First-principles data

Ti2VSi3 (Amm2) (+1% biaxial strain in the (010) plane, other dimensions held) was studied in LDA (VWN), where its density of states within about 0.2 eV of the Fermi level equals 0.676 states/eV per atom.
CuInTe$_2$ (R3m) was studied in HSE06 hybrid DFT, where its density of states within about 0.2 eV of the Fermi level equals 0.022 states/eV per atom.
cubic perovskite SrTaO3 (Pm-3m) (+3% biaxial strain in the (110) plane) was studied in LDA (VWN), where its density of states within about 0.2 eV of the Fermi level equals 0.239 states/eV per atom.
NaSnTe$_2$ (I4/mcm) was studied in DFT (PBEsol), where its density of states within about 0.2 eV of the Fermi level equals 0.259 states/eV per atom.
Within r2SCAN meta-GGA, Al$_2$CuNi$_3$ (P3m1) (-1.2% (11-20) biaxial strain) is found to have a density of states within about 0.2 eV of the Fermi level of 0.650 states/eV per atom, an energy relative to the unstrained cell of 3.217 meV/atom and a mean in-plane stress, positive in tension of -3.722 GPa.
Within r2SCAN meta-GGA, Co2Pt2Ni (Imm2) (-2.25% biaxial strain in the (001) plane, other dimensions held) is found to have a density of states within about 0.2 eV of the Fermi level of 0.873 states/eV per atom, a spin polarisation near the Fermi level of -66.76 % and a largest spin moment on one atom of 1.980 μB.
Within TM, Ag$_3$Co$_2$Cu$_2$ (C2/m) is found to have a density of states within about 0.2 eV of the Fermi level of 0.630 states/eV per atom, a spin polarisation near the Fermi level of -54.17 % and a largest spin moment on one atom of 1.803 μB.
C$_4$OTi$_5$ (R-3m) was studied in SOGGA, where its density of states within about 0.2 eV of the Fermi level equals 0.386 states/eV per atom.
AgMn$_2$Se$_4$Sn (I-42m) was studied in revTPSS, where its density of states within about 0.2 eV of the Fermi level equals 0.559 states/eV per atom and its largest spin moment on one atom equals 4.123 μB.
Within HSE06 hybrid DFT, B$_4$CrMoNb$_4$ (P4/m) is found to have a density of states within about 0.2 eV of the Fermi level of 0.243 states/eV per atom, a shear modulus (Hill average) of 210.3 GPa, a Young's modulus (Hill average) of 506.2 GPa, an elastic constant C11 of 577.0 GPa, an elastic constant C12 of 127.5 GPa and an elastic constant C13 of 151.2 GPa.
Within rev-vdW-DF2, Ag$_2$Se$_3$ (Immm) (in the Ag$_2$Te$_3$ lattice) is found to have a density of states within about 0.2 eV of the Fermi level of 0.663 states/eV per atom.
Bi$_2$Lu$_3$P (P-3m1) (-0.75% (0001) biaxial strain) was studied in DFT (PBEsol), where its density of states within about 0.2 eV of the Fermi level equals 0.261 states/eV per atom, its energy relative to the unstrained cell equals 0.953 meV/atom and its mean in-plane stress, positive in tension equals -0.706 GPa.